DFT-r2SCAN run on Mn5 Nb4 Ti1 [P4/mmm] finished: compression modulus = 223 GPa